First-principles data

We ran transition-state theory on HSE06-D3(BJ)//r2SCAN+rVV10 on the reaction Ru(EtCp)2 → C14H17Ru* + H* (by C-H scission, and then H2O leaves to the gas; Ru(EtCp)2 = bis(ethylcyclopentadienyl)ruthenium) at a full inhibitor layer of acetylacetone (enol) (bound by Hacac + OH* → C5H7O2* + H2O; 2.8 per nm²) on wurtzite CoO(0001) with 5.7 bridging OH per nm² (a model of cobalt's native oxide) (1.40 nm² cell, gas at 10 Pa) (remark: not checked against measurements; from a constrained structure, not a true saddle; other bonds change too; the highest top is that of the by-product's leaving; the true top may be higher; with estimated vibrations) and found that its activation energy of the reaction from the adsorbed state, from the local Arrhenius slope at 250 °C is 3.40 eV, its log10 of the rate constant from the adsorbed state in s⁻¹ at 250 °C is -19.6 and its log10 of the reactive uptake coefficient at 250 °C is -31.7.

When the etch step (*O)SiF3 + Cl2(g) → *OCl + SiClF3(g) (Cl2 breaking the last Si-O back bond; once the site has reacted with 1 HF) on hydroxylated α-quartz SiO2(0001) (9.7 geminal silanols/nm²) (1.44 nm² cell) is calculated with HSE06-D3(BJ)//r2SCAN+rVV10, the E_LUMO − E_vac of the slab (after the step, any gaseous product desorbed) is -2.96 eV.

When technetium incorporated on the gallium sublattice in β-Ga2O3 (C2/m) (on the Ga site with 4 O neighbours at a mean 1.84 Å, net spin 1 μB at charge +3 and 2 μB at charge +2, in a metastable form at charge +2) is calculated with HSE06 (remark: from an extrapolated curve; such barriers missed their lab check, and real ones can be far lower), the classical electron capture barrier at charge +3 from the configuration coordinate diagram is 0.87 eV.

When interstitial O in amorphous In-Ga-Zn oxide (In:Ga:Zn = 1:1:2) (at a site where it rests at charge 0 as a peroxide ion, with O bonded to Zn at 1.98 Å, In at 2.30 Å, In at 2.33 Å, and O bonded to Zn at 2.05 Å, Zn at 2.30 Å) is calculated with DD-PBE0 (remark: a learned potential made the glass; not checked against measurements, and a related check on crystals missed; a single hole may be bound too weakly; one site in one model), the effective U of the defect is -0.66 eV.

When an interstitial hydrogen atom adjacent to the vacancy in diamond cubic Si (net spin 0 μB at charge +1 and 1 μB at charge 0) is calculated with HSE06 (remark: other motions may carry the capture; such barriers missed their lab check, and real ones can be far lower), the Marcus-theory energy barrier to electron capture, initial charge +1 is 1.05 eV.

We ran r2SCAN+rVV10 on AlN(10-10), with one OH on each top Al and one H on each top N, after adsorbing 2.2 HCl per nm² (0.93 nm² cell) (remark: a rebuilt layer, which a real surface needn't reach; the starting surface has a lower form) and found that its mean net atomic charge (Bader) before modification, surface N that gains 1 added H neighbors is -2.29 e, its mean atoms-in-molecules (AIM) Bader charge after the modification for surface N having 1 added H in its coordination shell is -1.94 e, its average initial length of the N–Al back bonds left unbroken by the modification, for surface N atoms that bond to 1 added H is 1.882 Å and its average length of the unbroken N–Al back bonds after surface modification, for surface N atoms with 1 added H attached is 1.890 Å.

We ran r2SCAN+rVV10 on the reaction Y-O + H2O → Y-OH + H-O of one molecule with one Y-O bond in amorphous-phase Y2Si2O7 (at one 2.26 Å bond picked for a low product, with the attacked Y bonded to 8 O, and the leaving O to 1 Si and 2 Y at angles of 98° and 141° to the bond) (remark: barely checked against measurements; a learned potential made the glass; other bonds change too; probably about 0.2 eV too low, to judge by coupled cluster on molecules; the search is unsure in glasses with a metal; the attacked bond doesn't fully break; a higher saddle may lie on the way) and found that its ΔE‡ (relative to the separated gas molecule and glass) is -0.94 eV and its activation energy relative to the molecule's lowest-energy state next to the bond is 0.79 eV.

We ran HSE06 on r2SCAN geometries on an In atom (bonded to 5 O; 2.63 Å from the defect) at an O vacancy holding two H (charge 0; as one H on metal and a hydroxyl; the missing O was bonded to 3 In; nearest metals In at 2.0 Å, In at 2.1 Å, In at 2.3 Å, Zn at 3.0 Å and Zn at 3.2 Å) in InGaZnO4 with an amorphous structure (remark: such values missed their lab check, which had only other elements; a learned potential made the glass; it may ionize in a larger cell; includes a lasting rearrangement of the glass; the sign means little, as η is near 1) and found that its ¹¹⁵In quadrupole coupling C_Q (eQV_zz/h) is -234 MHz.

When an O atom (neighbours Zn at 1.87 Å (which has 4 O), Zn at 1.94 Å (5 O), Zn at 2.03 Å (6 O), Ga at 2.04 Å (5 O)) in amorphous indium gallium zinc oxide with an atomic ratio of In:Ga:Zn = 1:1:4 (defect-free, quenched sample 3, 1 eV broadening, energy scale calibrated to ZnO's measured peak) is calculated with r2SCAN with a full core hole (remark: such values missed their lab check; a learned potential made the glass), the O K-edge absorption onset at a cross section of 0.25 Mb is 532.24 eV, the O K-edge XAS centroid (528–548 eV) is 538.89 eV, the energy of the 1st of 4 peaks in the oxygen K-edge X-ray absorption spectrum is 534.7 eV, the position of the 2nd of 4 oxygen K-edge absorption peaks is 537.2 eV, the photon energy at the 3rd of 4 O K-edge absorption maxima is 540.8 eV and the O K-edge NEXAFS peak position (4th of 4) is 543.7 eV.

When the etch step (*C)2SiF2 + HF(g) → (*C)SiF3 + *CH (HF breaking the Si-C back bond; once the site has reacted with 1 HF) on (0001)-oriented 4H-SiC in which every outermost silicon atom carries one hydrogen atom (0.98 nm² cell) is calculated with HSE06-D3(BJ)//r2SCAN+rVV10 (remark: not checked against measurements; on the hexagonally stacked one of this polytype's two terraces; other bonds change too), the reaction energy from separated reactants to product is -0.77 eV.

We ran r2SCAN+rVV10 on the reaction NH3(g) → NH2* + H* (dissociative adsorption) at neighbouring atoms of two dimers in one row (bare Ge and bare Ge) on clean Si(001)-(2×1) surface (2.36 nm² cell) (remark: a state with two lone dangling bonds may have a lower, spin-polarized form) and found that its length of the newly formed N-Ge bond in the product is 1.86 Å and its length of the newly formed H-Ge bond in the product is 1.53 Å.

We ran ωB97M-V/C-PCM//B3LYP-D4 on the aqueous cleavage of the Sn-O bond of Sn(OH)3-OSi(OH)3 (a cluster model of a silicate of Sn) by F⁻ (3 further explicit waters, etchant at 1 mol/L, a path on which the metal first binds the new group) (remark: this method missed its lab check; the metal has fewer neighbors than in many solids, so may react far more easily than its film; the metal may hold too few waters; ωB97M-V's barriers on metals are below measured ones; forms with a further bridge, which can be much lower, were left out) and found that its free energy of activation ΔG_act (25 °C, max. rise from reactants or any prior minimum) is 32.5 kJ/mol and its log10 of the per-bond transition state theory rate in s⁻¹ at 25 °C in 1 M etchant is 7.1.